Formula, Case, Method, Remark, Quadrupole coupling C_Q of ¹¹⁵In [MHz]
amorphous InGaZnO4 (cooled at 270 K/ps), "In atom (bonded to 5 O; 3.17 Å from the defect) at interstitial H (charge -1; as a hydroxyl; nearest metals Zn at 2.1 Å, Ga at 2.3 Å, Ga at 2.5 Å, In at 2.9 Å and In at 3.2 Å)", HSE06 on r2SCAN geometries, "such values missed their lab check, which had only other elements; a learned potential made the glass; metals trap two of the electrons, and in HSE06 such forms are almost never as stable as charge +1; includes a lasting rearrangement of the glass", 266